At the DD-RSH-CAM level, Er on Ga's site in luzonite Ga3AlAs4 (space group P-43m) (an ordered alloy) shows a stable dopant charge state q (the only one) of 0.00 e.
According to DD-RSH-CAM, interstitial Pt in 2H-MoTe2 (space group P63/mmc) (remark: a lower state may be missing; a further charge may be stable; this method missed its lab check) has a stable dopant charge state q (the only one) of 0.00 e.
At the DD-RSH-CAM level, palladium at an interstitial site in GaAlSb2 (space group P-4m2) (alloy with ordered site occupancies) (remark: a lower state may be missing; a further charge may be stable; this method missed its lab check) shows a stable dopant charge state q (the only one) of 0.00 e.
According to r²SCAN with HSE06 band edges, P on As's site in Ga7AlAs8 (space group F-43m) (an ordered alloy, on the 16e site with 1 Al + 3 Ga neighbours at a mean 2.45 Å) has a stable dopant charge state q (the only one) of 0.00 e.